First-principles data

hydroxylated monoclinic HfO2(-111), with 2.3 terminal OH and 2.3 bridging OH per nm², band of the Hf-Cl stretch of Cl bonded to Hf (2 modes per cell) at the reacting site after the step O-HfCl3* + H2O → O-HfCl2(OH)* + HCl (earlier: HfCl4 binds at O-H and loses Cl as HCl), 1.3 nm² cell
functional: r2SCAN+rVV10
remark: the product may have lower forms; less sure, as it couples to atoms that were held
relative contribution of the named vibration to the band: 43 %

α-cristobalite SiO2(101) with 4.9 single silanols per nm², band of the rock of CH3 bonded to N (mixed with the antisymmetric deformation of CH3 bonded to N; the 2nd highest in wavenumber of 4 such; one mode per cell) at the reacting site after the step O-H* + SiMe2(NMe2)2 → O-SiMe(NMe2)2* + CH4, 1.6 nm² cell
functional: r2SCAN+rVV10
remark: the product may have lower forms
relative contribution of the named vibration to the band: 56 %

bare molybdenum (110) substrate, band of the rock of CH3 bonded to Mo and Si (the lower in wavenumber of 2 such; 3 modes per cell) at the reacting site before the step F* + SiMe3* → SiMe3F (earlier: SiMe3F dissociates at its bond to F), 1.1 nm² cell
functional: r2SCAN+rVV10
relative contribution of the named vibration to the band: 80 %